{"formula": "an O vacancy with 2 N in place of 2 O beside it near the interface of amorphous HfO2 on amorphous InGa3Zn2O8", "case": "0.7 Å into the amorphous InGa3Zn2O8 from interface 1", "xc": "TASK", "remark": "one site in one model; involves a charge at which two N have bonded as N2 or its anion; the defect moves or rebonds away from this site; includes a wider rearrangement of the stack; the same calculation in HSE06 missed its lab check", "thermodynamic charge-state transition energy (+5/0) measured from the valence band top of amorphous InGa3Zn2O8 [eV]": 1.57}
{"formula": "N on O's site near the interface of amorphous Al2O3 on amorphous InGa3Zn2O8", "case": "5.2 Å into the amorphous Al2O3 from interface 1, at a site bonded to 4 Al", "xc": "HISS", "remark": "one site in one model; a metastable level in HSE06; includes a wider rearrangement of the stack; not converged with the cell's size; the same calculation in HSE06 missed its lab check", "thermodynamic charge-state transition energy (+5/+4) measured from the valence band top of amorphous InGa3Zn2O8 [eV]": 2.63, "thermodynamic charge-state transition energy (+4/+3) measured from the valence band top of amorphous InGa3Zn2O8 [eV]": 1.40, "thermodynamic charge-state transition energy (+2/+1) measured from the valence band top of amorphous InGa3Zn2O8 [eV]": 2.31}